DFT results

r2SCAN run on wurtzite GaN [P63mc], vacancy of Ga next to interstitial F, net spin 1 μB at charge -1 and 0 μB at charge -2 (remark: the spin is unsure; such energies were too low in their lab check) finished: E_em for electron capture at q = -1 (vertical, if radiative) = 0.36 eV, vertical optical transition energy for electron ionization at q = -2 = 1.21 eV, photon energy of vertical emission on hole capture at charge -2, if radiative = 1.16 eV, vertical photoionization energy for hole emission from charge state -1 = 2.01 eV
HSE06 run on zincblende Si0.5Ge0.5, H-vacancy pair (H(i)–Va(Si)), an ordered alloy, net spin 2 μB at charge -1 and 1 μB at charge -2 (remark: the spin is unsure; such energies were too low in their lab check) finished: E_em for electron capture at q = -1 (vertical, if radiative) = 0.09 eV, vertical optical transition energy for electron ionization at q = -2 = 0.40 eV, photon energy of vertical emission on hole capture at charge -2, if radiative = 0.69 eV, vertical photoionization energy for hole emission from charge state -1 = 1.01 eV
DD-r2SCAN run on 4H-SiC, H-Mg pair (H(i)–Mg(Si)), on the quasi-cubic site of Si, net spin 2 μB at charge +1 and 1 μB at charge 0, in a metastable form at charge +1 (remark: such values missed their lab check) finished: E_em for electron capture at q = +1 (vertical, if radiative) = 2.82 eV, vertical optical transition energy for electron ionization at q = 0 = 3.42 eV, photon energy of vertical emission on hole capture at charge 0, if radiative = 0.08 eV, vertical photoionization energy for hole emission from charge state +1 = 0.68 eV
HISS run on monoclinic ZrO2 [P21/c], As on O's site, on the O site with 3 Zr neighbours at a mean 2.09 Å, net spin 0 μB at charge +7 and 1 μB at charge +6 (remark: it has rearranged away from the named sites; one charge is never the lowest (negative U); an unsure charge correction; the host also self-traps holes; such values missed their lab check) finished: photon energy of vertical emission on hole capture at charge +6, if radiative = 0.54 eV, vertical photoionization energy for hole emission from charge state +7 = 5.24 eV
HISS run on cubic Y2O3 [Ia-3, cubic], Sb substitutional on Y (Sb(Y)), on the Y site with 6 O neighbours at a mean 2.28 Å, net spin 1 μB at charge -3 and 0 μB at charge -4 (remark: it has rearranged away from the named sites; one charge is never the lowest (negative U); the same atoms are lower as another defect; the host also self-traps holes; such values missed their lab check) finished: photon energy of vertical emission on hole capture at charge -4, if radiative = 4.65 eV
HSE06 run on β-Ga2O3 [C2/m], S on O's site next to a vacancy of Ga, on the Ga site with 4 O neighbours at a mean 1.84 Å and the O site with 3 Ga neighbours at a mean 1.87 Å, net spin 1 μB at charge 0 and 0 μB at charge -1 (remark: the same atoms are lower as another defect; the host also self-traps holes; such energies were too low in their lab check) finished: photon energy of vertical emission on hole capture at charge -1, if radiative = 1.75 eV
DD-r2SCAN run on ordered Hf0.5Zr0.5O2 [Pc, monoclinic], H-vacancy pair (H(i)–Va(O)), on the O site with 2 Hf + 2 Zr neighbours at a mean 2.19 Å, net spin 1 μB at charge 0 and 0 μB at charge -1, in a metastable form at charge 0 (remark: one charge is never the lowest (negative U); the host also self-traps holes; such values missed their lab check) finished: photon energy of vertical emission on hole capture at charge -1, if radiative = 4.09 eV, vertical photoionization energy for hole emission from charge state 0 = 6.14 eV
HSE06 run on wurtzite AlN [P6_3mc, hexagonal], As substitutional on Al (As(Al)), net spin 1 μB at charge -1 and 0 μB at charge -2 (remark: one charge is never the lowest (negative U); such energies were too low in their lab check) finished: E_em for electron capture at q = -1 (vertical, if radiative) = 0.11 eV, vertical optical transition energy for electron ionization at q = -2 = 2.03 eV, photon energy of vertical emission on hole capture at charge -2, if radiative = 3.57 eV, vertical photoionization energy for hole emission from charge state -1 = 5.49 eV
DD-r2SCAN run on c-Si, Cr-B pair (Cr(i)–B(Si)), net spin 4 μB at charge +1 and 5 μB at charge 0 (remark: such values missed their lab check) finished: E_em for electron capture at q = +1 (vertical, if radiative) = 1.04 eV, vertical optical transition energy for electron ionization at q = 0 = 1.10 eV, vertical photoionization energy for hole emission from charge state +1 = 0.11 eV
HSE06 run on zincblende InP [F-43m, cubic], Nb substitutional on In (Nb(In)), net spin 0 μB at charge +2 and 1 μB at charge +1 (remark: such energies were too low in their lab check) finished: E_em for electron capture at q = +2 (vertical, if radiative) = 0.93 eV, vertical optical transition energy for electron ionization at q = +1 = 1.26 eV, photon energy of vertical emission on hole capture at charge +1, if radiative = 0.08 eV, vertical photoionization energy for hole emission from charge state +2 = 0.42 eV
r2SCAN run on zircon-type ZrSiO4, N substitutional on O (N(O)), net spin 1 μB at charge 0 and 0 μB at charge -1 (remark: such energies were too low in their lab check) finished: E_em for electron capture at q = 0 (vertical, if radiative) = 2.39 eV, vertical optical transition energy for electron ionization at q = -1 = 4.66 eV, photon energy of vertical emission on hole capture at charge -1, if radiative = 0.58 eV, vertical photoionization energy for hole emission from charge state 0 = 2.84 eV
r2SCAN run on InGaZnO4 [P2/m], Al on Ga's site next to interstitial F, with its cations ordered, net spin 2 μB at charge +1 and 1 μB at charge 0 (remark: the same atoms are lower as another defect; one charge would lose its carrier to a band; such energies were too low in their lab check) finished: E_em for electron capture at q = +1 (vertical, if radiative) = 1.52 eV, vertical photoionization energy for hole emission from charge state +1 = 0.27 eV
DD-r2SCAN run on B1 MgO, Nb substitutional on Mg (Nb(Mg)), net spin 0 μB at charge +3 and 1 μB at charge +2 (remark: such values missed their lab check) finished: E_em for electron capture at q = +3 (vertical, if radiative) = 3.74 eV, vertical optical transition energy for electron ionization at q = +2 = 6.44 eV, photon energy of vertical emission on hole capture at charge +2, if radiative = 2.18 eV, vertical photoionization energy for hole emission from charge state +3 = 4.88 eV
HISS run on monoclinic HfO2 [P21/c], C on O's site next to Sn on Hf's site, on the O site with 4 Hf neighbours at a mean 2.20 Å, net spin 1 μB at charge -1 and 0 μB at charge -2 (remark: one charge is never the lowest (negative U); the host also self-traps holes; such values missed their lab check) finished: photon energy of vertical emission on hole capture at charge -2, if radiative = 2.67 eV, vertical photoionization energy for hole emission from charge state -1 = 4.77 eV